First-principles data

DFT-PBEsol predicts that a Nb-for-Ti substitution (Nb_Ti) in Fe2TiZr (space group P4/mmm, No. 123) (1 out of 8) has a ΔE_sub of 0.65 eV.

r²SCAN-L gives the (101) surface of Ru2ZnAl3 (space group P4/mmm) (11.7 Å film) (remark: doubtful: it includes the strain energy of another functional's geometry) a surface energy per unit area of 2.19 J/m².

SevenNet-l3i5 (machine-learned potential) predicts that ZnPd2Fe(1 1 0) surface (space group P4/mmm, No. 123) (7.8 Å thin film) has a surface energy per unit area of 1.42 J/m².

DFT-HSE06 gives BeH2 (space group I-42d, No. 122) a computed direct gap Eg,dir of 7.085 eV.